Simulation summary

compound; system; functional; remark; log₁₀ of the equilibrium fractional surface coverage of the undissociated molecule at 250 °C, reactions excluded
amorphous SiO2 surface bearing 4.1 OH groups per nm²; "trichloro(cyclopentadienyl)hafnium adsorbed on a full inhibitor layer of (dimethylamino)trimethylsilane (bound by SiMe3(NMe2) + H* → SiC3H9* + C2H7N; 2.8 per nm²), less one molecule per cell,, 1.45 nm² slab cell, gas phase at 10 Pa"; transition-state theory on r2SCAN+rVV10; "not checked against measurements; one patch of a glass that a learned potential made; the slab has a lower form; with estimated vibrations"; -7.6
chlorinated monoclinic HfO2(-111) surface with 2.3 terminal and 6.9 bridging Cl atoms per nm²; bis(cyclopentadienyl)ruthenium adsorbed, 1.31 nm² slab cell, gas phase at 10 Pa; transition-state theory on optB88-vdW//r2SCAN+rVV10; "not checked against measurements; includes the strain of a crowded layer"; -7.1